Simulation summary

We ran rVV10 on BiIZn in No. 63 (-1.6% [001] uniaxial strain) and found that its volume per atom is 36.8 Å^3/atom. We ran rMS-RPBEl on BaMgSr2Te4 in No. 10 and found that its volume per atom is 37.8 Å^3/atom. We ran HSE12s on AlCW2 in No. 194 and found that its volume per atom is 13.1 Å^3/atom. When AgBi3S6 in No. 2 (+1.6% [010] uniaxial strain) is calculated with DFT-r2SCAN, the volume per atom is 24.8 Å^3/atom. We ran DFT-PBEsol on Mo4Nb in No. 2 and found that its volume per atom is 15.7 Å^3/atom. We ran PET-OMAD-S (machine-learned potential) on AgCu5 in P4/mmm (+1.5% uniaxial strain along [110]) and found that its volume per atom is 12.3 Å^3/atom. When CsKAg2O4 in C2 is calculated with DFT-PBEsol, the volume per atom is 22.4 Å^3/atom. We ran r2SCAN+D3(BJ) on LaO6Sr2Ta in No. 12 and found that its volume per atom is 15.0 Å^3/atom. We ran DFT-PBEsol on Cd2SSe3Sn2 in No. 156 and found that its volume per atom is 30.3 Å^3/atom. We ran DFT (LDA) on Bi2Se2SnTe2 in No. 160 and found that its volume per atom is 30.0 Å^3/atom. When HfYZr in No. 156 is calculated with DFT (LDA), the volume per atom is 23.3 Å^3/atom. When CuInY in No. 189 is calculated with optB88-vdW, the volume per atom is 21.2 Å^3/atom.